DFT-PBEsol run on In₃Ga₄Sb₄As₃ (R3m), biaxially strained by +3.6% in the (0001) plane finished: elastic strain energy = 22.05 meV atom⁻¹, average in-plane stress (tensile positive) = 3.286 GPa
hybrid DFT (HSE06) run on η-AuSn₄ (Ccce), initial space group Ccce finished: density of states N(E) averaged over approximately EF ± 0.2 eV = 0.356 states/eV per atom